monoclinic As2O3 (P2_1/m); r2SCAN+D3(BJ) (remark: doubtful); electron effective mass 1.57 m_e
trigonal Mg4HfSiO8 (P3m1); rMS-RPBEl; electron effective mass 0.42 m_e
trigonal Li3AcBi2 (P-3m1); HSE06; electron effective mass 0.26 m_e
monoclinic C7H3F2As (P2_1/m), P = 2 GPa; HSE12s; electron effective mass 2.09 m_e
monoclinic LiC2S2 (C2/m); HSE06 (remark: doubtful); electron effective mass 0.77 m_e
ZrSiC2 (P3m1); revTPSS; electron effective mass 0.32 m_e
tetragonal C24H20Si (P-42_1c), ε_biax = +1% in the (110) plane, all other strains zero; r2SCAN+D3(BJ)-ATM; electron effective mass 1.97 m_e
trigonal InAl5P2As4 (P3m1), P = 1.5 GPa; PBEsol; electron effective mass 0.34 m_e
rhombohedral Ba2BiNbO6 (R3); r2SCAN+rVV10; electron effective mass 1.95 m_e
triclinic C5H5NSe3 (P-1); r2SCAN+D3(BJ); electron effective mass 0.84 m_e
trigonal ordered Sn0.5Si0.5O2 (P312); mBJ; electron effective mass 0.87 m_e
AlGaSe2 (Cm); LDA (remark: doubtful); electron effective mass 0.15 m_e
keatite (SiO2), shear strain of +1.2% between the [001] and [110] directions; r2SCAN; electron effective mass 0.53 m_e [measured: SiO2 (amorphous): electron mass = 0.5 m_e (film, tunnelling effective mass, thermally grown thin oxide, Fowler-Nordheim tunnelling)]
tetragonal Na2TlNbO4 (I-42m), ε_biax = +2% in the (110) plane, all other strains zero; optB86b-vdW; electron effective mass 0.69 m_e
rhombohedral SrCu6F8 (R-3), (0001) plane strained biaxially by +2.25%; PBEsol; electron effective mass 1.04 m_e
Ag2SiO3 (P212121), +1.6% uniaxial strain along [010]; r2SCAN; electron effective mass 0.50 m_e
monoclinic W2SnS5Te (Cm); r2SCAN+D3(BJ); electron effective mass 1.29 m_e
cubic Ne (Im-3m); LDA; electron effective mass 0.72 m_e [measured: Ne (solid, Fm-3m): electron mass = 0.5 m_e (from Wannier series of methyl iodide impurity, impurity absorption spectra)]
monoclinic C2H12N12O4 (C2/c), P = 4 GPa; TASK; electron effective mass 8.16 m_e
monoclinic ordered CaBiO2I0.25Br0.75 (Cm), (010) plane strained biaxially by -0.5%; r2SCAN (remark: doubtful: the k-points may have missed a band edge, or a crossing of bands); electron effective mass 0.65 m_e
rhombohedral KAg2BiCl6 (R-3); r2SCAN; electron effective mass 1.01 m_e
trigonal InYAl2N4 (P3m1); PBEsol; electron effective mass 0.21 m_e
orthorhombic BaSrRhH5 (Imm2), uniaxial strain ∥ [100]: +2.4%; r2SCAN; electron effective mass 0.68 m_e
trigonal GeSe2 (P3_121); HLE17; electron effective mass 0.83 m_e
monoclinic ordered Na0.5Li0.5VSe1.5S0.5 (C2/m); r2SCAN; electron effective mass 0.90 m_e
triclinic Lu2ScAuO6 (P-1); r2SCAN; electron effective mass 1.80 m_e
trigonal Tl2PuCl6 (P-3m1); HISS (remark: doubtful); electron effective mass 4.40 m_e
orthorhombic LiO2Cl (Cmcm); r2SCAN; electron effective mass 1.88 m_e
triclinic C22H12S4 (P-1); PBEsol+D3(BJ); electron effective mass 3.59 m_e
rhombohedral PbZnSSe (R3m), P = 2 GPa; rev-vdW-DF2 (remark: doubtful: the gap is so narrow that the bands may be inverted); electron effective mass 0.54 m_e
trigonal RaAs2O6 (P-31m); PBEsol; electron effective mass 0.40 m_e
rhombohedral LaCoH6 (R-3m); PBEsol+SOC; electron effective mass 0.71 m_e